* L12 CoPt3: r2SCAN shear modulus of elasticity 96 GPa, elastic modulus 255 GPa
* orthorhombic Ta3GaN (space group #63): r2SCAN shear modulus of elasticity 108 GPa, elastic modulus 283 GPa
* monoclinic Fe4AlGe (space group #12): r2SCAN shear modulus of elasticity 71 GPa, elastic modulus 184 GPa
* BaSr5O6 (space group C2/m): r2SCAN shear modulus of elasticity 54 GPa, elastic modulus 135 GPa
* tetragonal VNi9Sn2 (space group #123): r2SCAN shear modulus of elasticity 92 GPa, elastic modulus 239 GPa
* orthorhombic Cu3Mo2O9 (space group #62): r2SCAN shear modulus of elasticity 29.5 GPa, elastic modulus 75 GPa
* cubic Ta4Ni2C (space group #227): r2SCAN shear modulus of elasticity 114 GPa, elastic modulus 297 GPa
* orthorhombic barium monoferrite (space group #36): r2SCAN+U shear modulus of elasticity 32 GPa, elastic modulus 85 GPa